Simulation summary

## Ni_i in amorphous La2Si2O7, charge state q = 0, lowest-energy site per supercell, averaged over supercells
DD-PBE0 on r2SCAN geometries results
remark: not checked against measurements; a learned potential made the glass
solution energy (against a free Ni atom): -1.52 eV

## h-boron nitride, point defect Be(B), spin-polarized, total moment 1 μB at charge state 0 and 0 μB at charge state -1
DD-r2SCAN results
remark: such values missed their lab check
emission width at 0 K (electron capture at charge 0): 0.66 eV
emission width at 0 K (hole capture at charge -1): 0.52 eV

## β-Si3N4 (P63/m), Hf on Si's site next to O on N's site, in its lowest form at each charge
DD-r2SCAN results
remark: not checked against measurements
lowest principal value of the elastic dipole (positive if it expands the crystal) (charge +1, Fermi level at the valence band top): 9.8 eV
middle principal value of the elastic dipole (positive if it expands the crystal) (charge +1, Fermi level at the valence band top): 19.2 eV
highest principal value of the elastic dipole (positive if it expands the crystal) (charge +1, Fermi level at the valence band top): 22.4 eV

## In-Ga-Zn oxide (amorphous, 3:1:1 metal atomic ratio), O atom (bonded to 2 In and 1 Ga; 3.46 Å from the defect) at interstitial H (charge +1; as a hydroxyl; nearest metals In at 2.6 Å, Ga at 2.7 Å, In at 2.7 Å, In at 2.8 Å and In at 2.8 Å)
HSE06 on r2SCAN geometries results
remark: such values missed their lab check; a learned potential made the glass
quadrupole coupling C_Q of ¹⁷O: 5.43 MHz

## unmodified tantalum (110), ordered monolayer of the thiol C11H25NS (R-SH → RS* + ½ H2, R = 11-aminoundecyl), surface density 4.35 molecules per nm², 1 in each cell
rev-vdW-DF2 results
remark: this kind of calculation missed its lab check; such changes were mostly too negative; its size may be too small, as electrons may leak into the layer
change in work function on coating: -3.21 eV

## La_i in amorphous Y2Si2O7, +3 charge state, average over supercells
r2SCAN results
remark: a learned potential made the glass
Bader charge of La (at the start of migration): 2.29 e
net spin moment (at the start of migration): 0.0 μB
distance from La to its nearest atom (at the start of migration): 2.34 Å
strain energy of the glass (at the start of migration): 5.73 eV

## rhenium (P63/mmc, no. 194), point defect Hf(Re)
optB86b-vdW on r2SCAN geometries results
remark: not checked against measurements
solution energy (against bulk Hf): 0.77 eV

## aqueous [Fe(C6H4O2)2(H2O)]²⁻, square pyramidal, quintet, ligand bound by 4 phenolic O; ligand, in any protonation state: catecholate
ωB97M-V/SMD//B3LYP-D4 with 12 explicit outer waters results
total intrinsic atomic orbital charge on the outer waters: -0.56 e

## gaseous CrH, name: chromium monohydride
binary-encounter-Bethe (BEB) theory on G0W0 levels//ωB97X-D3(BJ) results
remark: not checked against measurements
total electron-impact ionization cross section at 50 eV: 5.43 Å²
total electron-impact ionization cross section at 70 eV: 5.61 Å²
total electron-impact ionization cross section at 100 eV: 5.49 Å²
total electron-impact ionization cross section at 200 eV: 4.56 Å²
total electron-impact ionization cross section at 500 eV: 2.86 Å²
total electron-impact ionization cross section at 1000 eV: 1.79 Å²

## the gas-phase ligand exchange MoHCl3 + SiH4 → MoH2Cl2 + SiH3Cl
PBE0-D3(BJ)//ωB97X-D3(BJ) results
remark: not checked against measurements
reaction enthalpy at 298 K: 57.3 kJ/mol

## reaction Al(CH3CH(CH2)CH3)(dmap)* → Al(dmap)* + CH3CH(CH2)CH3* on Al-terminated NiAl(100), dmap: 1-dimethylamino-2-propoxide
optB88-vdW//rev-vdW-DF2 results
remark: this method puts whole depositions too far uphill
reaction energy (each species adsorbed separately): -0.21 eV

## diffusion of the interstitial B along the Σ3 (112)[1-10] symmetric tilt grain boundary in L12 Al3Sc
PBEsol results
remark: not checked against measurements; a path might leave an antisite behind
migration barrier (along [11-1]): 1.96 eV
migration barrier in the easiest direction minus the bulk's: -0.31 eV
migration barrier in the easiest direction minus the bulk's, plus the segregation energy: -1.47 eV

## Al0.67Sc0.33N (wurtzite), Y content 16.7% of cation sites, (0001)-oriented film at -3% epitaxial strain, biaxial, one Al24Sc16Y8N48 special quasirandom structure, uniform switching through the hexagonal layered (h-BN-type) phase
HSE06 on r2SCAN+rVV10 geometries results
remark: not checked against measurements
switching barrier: 335.4 meV per formula unit

## amorphous In-Ga oxide (In:Ga = 1:5), Ga atom (bonded to 4 O; 3.96 Å from the defect) at an O vacancy (charge 0; the missing O was bonded to 3 Ga; nearest metals Ga at 1.9 Å, Ga at 2.2 Å, Ga at 2.4 Å, Ga at 2.6 Å and Ga at 3.9 Å)
LAK on r2SCAN geometries results
remark: such values missed their lab check; a learned potential made the glass
quadrupole coupling C_Q of ⁷¹Ga: 32.5 MHz

## tungsten (Pm-3n, no. 223), Ni impurity
PBEsol on r2SCAN geometries results
remark: the same calculation in r2SCAN missed its lab check on differences between solutes
equilibrium activation energy of diffusion by vacancies, from its most stable site: 6.51 eV

## reaction HCOOH* → HCO* + OH* on Ru(0001) precovered with 1.3 hfac per nm², 1.59 nm² cell, hfac: hexafluoroacetylacetonate
harmonic transition-state theory on rev-vdW-DF2 results
remark: this method missed its lab check on clean surfaces' barriers; an adsorbed state may be short-lived
log10 of the forward rate constant in s⁻¹ (200 °C): 8.6
log10 of the forward rate constant in s⁻¹ (300 °C): 9.2
log10 of the forward rate constant in s⁻¹ (400 °C): 9.7

## cobalt (Fm-3m, no. 225), pair of substitutional copper (replacing cobalt) and interstitial oxygen atoms, 108-atom host supercell
RPBE on rescaled r2SCAN geometries results
remark: not checked against measurements; only an order of magnitude, with no vibrational entropy
log10 of the equilibrium pairing constant (the pairs' concentration over the product of the lone atoms', all per host atom, in dilute solution at 100 °C): 1.9
log10 of the equilibrium pairing constant (the pairs' concentration over the product of the lone atoms', all per host atom, in dilute solution at 400 °C): 1.4

## glassy Ga2O3, H atom (neighbours Ga at 1.62 Å (which has 4 O), Ga at 1.78 Å (3 O); nearest O at 2.40 and 2.46 Å; H at 2.18 Å) at an O vacancy holding two H (charge 0; as two H on metals; the missing O was bonded to 3 Ga; nearest metals Ga at 1.6 Å, Ga at 2.0 Å, Ga at 2.1 Å, Ga at 3.0 Å and Ga at 3.6 Å)
HSE06 on r2SCAN geometries results
remark: such values missed their lab check, which had only other elements; a learned potential made the glass
quadrupole coupling C_Q of ²H: 0.081 MHz
field-gradient asymmetry η: 0.25

## reaction Ir(EtCp)(chd)* → Ir(cyclo[CH2CHCHCHCHCH])(EtCp)* + H* on Ir(211) precovered with 1.6 (EtCp) per nm², 1.82 nm² cell, chd: 1,3-cyclohexadiene
r2SCAN+rVV10//rev-vdW-DF2 results
remark: the same calculation in rev-vdW-DF2 missed its lab check on clean surfaces' barriers
energy of the transition state relative to the gas-phase reactant: -3.41 eV

## O-vacancy defect near the interface of an amorphous Y2O3 film on amorphous SiO2, 3.0 Å deep in the a-SiO2 layer measured from interface 1, bonded to 2 Si
r2SCAN results
remark: one site in one model; a metastable level in HSE06; a nearby site is lower; a lower state of another sort isn't counted; includes a wider rearrangement of the stack; not converged with the cell's size; the same calculation in HSE06 missed its lab check
transition level above valence band of amorphous Y2O3 (+2/+1): 2.47 eV

## amorphous In-Zn oxide (In:Zn = 1:3), O atom (bonded to 1 In and 3 Zn; 3.88 Å from the defect) at interstitial H (charge -1; as H on metal; nearest metals Zn at 1.6 Å, In at 1.9 Å, Zn at 2.4 Å, Zn at 3.1 Å and Zn at 3.4 Å)
r2SCAN results
remark: such values missed their lab check; a learned potential made the glass; usually not the lowest form at this charge
quadrupole coupling C_Q of ¹⁷O: -2.52 MHz
field-gradient asymmetry η: 0.60

## In-Ga-Zn oxide (amorphous, 1:2:1 metal atomic ratio), In atom (bonded to 4 O at 2.02 to 2.06 Å), defect-free, melt-quenched sample 6
r2SCAN with semicore states results
remark: such values missed their lab check, which had only other elements; a learned potential made the glass
quadrupole coupling C_Q of ¹¹⁵In: -196 MHz

## clean TiN(100) after replacing N with 3 Cl at 1.4 nm⁻², recoil ejection of TiCl from the surface, collective outward surface-normal recoil of 9.946 eV on TiCl with its co-shared ligands, 4 Ti-N and 3 Cl-Ti substrate bonds, Ti 2.53 Å below the highest atom, 0.71 nm² cell, 0 K, one trajectory
r2SCAN molecular dynamics results
gain in potential energy (at 100.04 fs): 5.01 eV
gain in potential energy (at 118.9 fs): 5.35 eV
gain in potential energy (at 135.15 fs): 5.51 eV
gain in potential energy (at 154.79 fs): 6.46 eV
gain in potential energy (at 180.05 fs): 7.13 eV

## the reaction SiH2Cl2* → SiHCl2* + H* on Si-terminated tetragonal WSi2(112) precovered with 6.4 Br per nm², 1.24 nm² cell
harmonic transition-state theory on optB88-vdW//rev-vdW-DF2 results
remark: the same calculation in rev-vdW-DF2 missed its lab check on clean surfaces' barriers; the surface itself rearranges; an adsorbed state may be short-lived; the layer has a lower arrangement that the search missed; the barrier may be too high, as the path starts above the reactants' lowest state; the layer rearranges into a higher form than its reference, and a lower one may exist
log10 of the forward rate constant in s⁻¹ (200 °C): -4.9
log10 of the forward rate constant in s⁻¹ (300 °C): -2.0
log10 of the forward rate constant in s⁻¹ (400 °C): 0.1

## protolysis reaction ZrCl4(g) + (CH3)2NNH2(g) → Zr(CH3N(CH3)NH)Cl3(g) + HCl(g)
CCSD(T)//ωB97X-D3(BJ) results
remark: the same calculation in ωB97M-V missed its lab check on activation energies; its basis overbinds saddles with such heavy atoms, so the barrier is probably too low
activation enthalpy at 298 K (from separated reactants, singlet path): -0.8 kJ/mol

## hydrogen-terminated silicon (111) with one Si-H bond per top-layer atom, etch step (*Si)SiH2F + H(g) → *Si• + SiH3F(g) (H• breaking the last Si-Si back bond), in-plane cell area of 1.15 nm²
r2SCAN+rVV10 results
remark: its k-points omit Γ, so the gap may be too wide
computed gap of the thin slab with its surface states (before the step): 1.43 eV
computed gap of the thin slab with its surface states (after the step, with any gaseous product gone): 1.10 eV

## rock salt Al0.75Sc0.25N with Zn on 4.17% of the cation sites and Si on 4.17% of the cation sites, stress-free, one quasi-random Al32Sc12Si2Zn2N48 cell
r2SCAN+rVV10 results
mean Bader charge of Al: 2.53 e
mean Bader charge of Sc: 1.89 e
mean Bader charge of Zn: 1.15 e
mean Bader charge of Si: 3.09 e
mean Bader charge of N: -2.34 e

## Si dangling bond plus F, back-bonded to two Si and one O, near the interface of a Hf0.5Zr0.5O2/SiO2 stack on Si(001), interface 4 (lower Si(001) face in contact with SiO2), 0.5 Å into the Si
HISS results
remark: one site in one model; the site was built around H, so may be tight; a lower structure may be missing; not checked against measurements
binding energy (positive if bound) relative to a free F atom (charge 0 before and after): 6.35 eV
binding energy (positive if bound) relative to a free F atom (Fermi level at the VBM of Si): 5.99 eV
binding energy (positive if bound) relative to a free F atom (Fermi level at mid-gap of Si): 6.35 eV
binding energy (positive if bound) relative to a free F atom (Fermi level at the CBM of Si): 6.35 eV

## the reaction (CH3)3CNH2* → CH3C(CH2)(CH3)NH2* + H* on Mo(110) precovered with 5.3 Br per nm², 1.12 nm² cell
harmonic transition-state theory on optB88-vdW//rev-vdW-DF2 results
remark: the same calculation in rev-vdW-DF2 missed its lab check on clean surfaces' barriers; the layer rearranges into a higher form than its reference, and a lower one may exist; may be too fast, as any rise to the separated fragments isn't counted
log10 of the forward rate constant in s⁻¹ (200 °C): 4.3
log10 of the forward rate constant in s⁻¹ (300 °C): 5.7
log10 of the forward rate constant in s⁻¹ (400 °C): 6.8

## luzonite-type Ga0.75Al0.25As, point defect N(i), alloy with an ordered atomic arrangement
r2SCAN with HSE06 band edges results
remark: a lower state may be missing
zero phonon line (electron capture at charge 0): 0.89 eV
relaxation energy (electron capture at charge 0): 0.53 eV
mean phonon energy (electron capture at charge 0): 28 meV
lower bound on the Huang Rhys factor (electron capture at charge 0): 18.9
classical barrier to nonradiative capture (electron capture at charge 0): 0.06 eV

## 3/4-ML Cl-covered GaN(0001) (ML = one Cl per top Ga), ligand transfer Cl* + HCOOH → HCOO* + HCl, which hands HCOO to a top Ga atom (originally bonded to 3 N and 2 Cl), cell area 1.05 nm²
HSE06-D3(BJ)//r2SCAN+rVV10 results
remark: r2SCAN+rVV10 missed its lab check on barriers; a higher saddle may lie on the way; the polar slab has an unscreened field
activation barrier (from the adsorbed state): 1.34 eV
transition-state energy (relative to the separated reactants): 0.58 eV

## ferroelectric o-phase (Pca21) Hf0.5Zr0.5O2 (001) layer between two grounded W (110) contacts, N = 8 cation planes, ordered solid solution, bcc W coherently strained to the film, abrupt single-domain slab, P measured from cubic Fm-3m fluorite, one monolayer of Nb in place of the top electrode's first plane
LDA on r2SCAN+rVV10 geometries results
remark: not checked against measurements
difference between the polarities in the two interfaces' mean electron barrier (polarized up minus down): -0.23 eV
energy difference between the polarities (polarized up minus down): 0.58 J/m²